Computed values

r2SCAN meta-GGA gives PtSi2 in Pnnm, no. 58 a mean interband ε2 from 800 to 2500 nm of 16.
r2SCAN meta-GGA predicts that SrPt2Zn2 in I4/mmm, no. 139 has a mean interband ε2 from 800 to 2500 nm of 50.
r2SCAN meta-GGA predicts that CaFe4As3 in Pnma, no. 62 has a mean interband ε2 from 800 to 2500 nm of 30.
r2SCAN meta-GGA gives Zr10CuSn7 in P-31m, no. 162 a mean interband ε2 from 800 to 2500 nm of 29.
r²SCAN+rVV10 predicts that Ba3Pd2As3 in Cmcm, no. 63 has a mean interband ε2 from 800 to 2500 nm of 6.9.
r2SCAN meta-GGA predicts that CuGa12Al6 in R-3 has a mean interband ε2 from 800 to 2500 nm of 104.
r2SCAN meta-GGA predicts that Zr5Ru6Al in Immm has a mean interband ε2 from 800 to 2500 nm of 24.
r2SCAN meta-GGA gives FeNiPd6 in P4/mmm, no. 123 a mean interband ε2 from 800 to 2500 nm of 50.